DFT results

Crystal	Space group	Case	Method	Result
In2GaAl2N5	I-4m2	neutral N vacancy (next to 2 Al and 2 Ga), 50-atom cell, from the pure elements	DFT (r2SCAN)	E_f 4.45 eV
Ni3In(100) surface	I4/mmm	7.5 Å thick film	DFT-PBEsol	avg. NN distance r_NN 2.479 Å; film thickness t from the outermost nuclear positions 6.112 Å; shortest interatomic distance 2.438 Å
Y6Ni2LiCu3Al6	P-6	-	PET-OMat-S (machine-learned potential)	average volume per atom 19.2 Å^3/atom
SrMgZn2Si2	P-3m1	(11-20) surface, 6.3 Å film	hybrid DFT (HSE06)	DOS near E_F (about ±0.2 eV) 0.261 states/eV per atom
Na3CoO2	P42/mnm	-	hybrid DFT (HSE06)	net magnetization 0.33 Bohr magnetons per atom
U2N2Te	I4/mmm	-	DFT-PBEsol	net magnetization 0.80 Bohr magnetons per atom
Rh2Pd	P-3m1	B_i^{0} center, supercell size: 27 atoms	DFT (r2SCAN)	largest host-atom relaxation distance 0.122 Å
Ni5SnAs2	-	film, in (001) orientation,, ca. 11 Å thick, in the ordered crystal's own setting, outermost As sites occupied by P	DFT-PBEsol	WF 5.23 eV